Simulation summary

* PdSnSe₄, neutral Sn vacancy in a sheet, 36-atom supercell: HSEsol EA 5.06 eV
* HgIn₂PbICl₃ (Cm, monoclinic): DFT-r2SCAN average distance from Cl to its 2 nearest neighbors 2.920 Å, average distance from I to its 2 nearest neighbors 3.248 Å
* Ta₂WN₃ (P6̄m2, hexagonal): DFT-PBEsol density of electronic states g(E) within roughly 0.2 eV on either side of the Fermi level 0.363 states/eV per atom, VRH shear modulus G 210.2 GPa, Hill Young's modulus EH 531.5 GPa, elastic tensor component C11 654.9 GPa, elastic tensor component C12 202.8 GPa, elastic tensor component C13 227.7 GPa
* RuRh4 (I4/m), (001) surface, 3.8 Å film: rVV10 density of electronic states g(E) within roughly 0.2 eV on either side of the Fermi level 2.126 states/eV per atom
* RuRh₇ (Fm3̄m, cubic), neutral O at an interstitial site, 32-atom supercell: DFT-PBEsol density of electronic states g(E) within roughly 0.4 eV on either side of the Fermi level 1.238 states/eV per atom
* (100)-oriented RhGa₃ surface (P4₂/mnm, tetragonal), 16.2 Å slab: DFT-HSE06 E_vac − EF 4.58 eV
* Hf₄ZrC₅ (I4/m, tetragonal): MACE-MPA-0 (machine-learned potential) softest optical mode frequency at q = 0 (negative if unstable) 148.1 cm-1
* Ba₂SrCl₆ (P6̄2m, hexagonal): PET-OMat-S (machine-learned potential) K0 34 GPa
* La2Pd4Ga3Si (C222), Zn substituting for Ga (4-fold site), 1 in 9: DFT-r2SCAN density of electronic states g(E) within roughly 0.4 eV on either side of the Fermi level 0.548 states/eV per atom
* HoCr₆Ge₆ (P6/mmm, hexagonal), Si on the Ge site (site 2 of 3), x_Si = 16.7%: DFT-PBEsol a 5.018 Å, c-axis length 8.174 Å, ⟨d⟩ from the doped site to its 6 NNs 2.481 Å, relative change in mean atomic volume -1.053 %
* Nb₃B₄ (C2/m, monoclinic), Hf on the Nb site (7-fold site), 1-in-15 replacement: DFT-r2SCAN ΔE_sub -0.19 eV
* Ca₂ZnO₃ (Immm, orthorhombic): DFT-PBEsol theoretical smallest direct gap 3.087 eV